{"compound": "clean (100)-oriented TiN surface", "system": "surface Ti atom (bonded to 5 N, and to C of the adsorbate; level with the adsorbate-free surface's top heavy atom) beside the adsorbed product of the step CoCp(CO)2 → Co(C5H5)(CO)* + CO*, coverage 0.86 per nm²", "method": "RPBE ΔSCF on r2SCAN+rVV10 geometries", "remark": "its lab check passed, but had no case like this; its calibration, in a metal, may not carry over; the product may have lower forms", "Ti 2p3/2 binding energy (referenced to the Fermi level, calibrated to one measured line) [eV]": 454.69}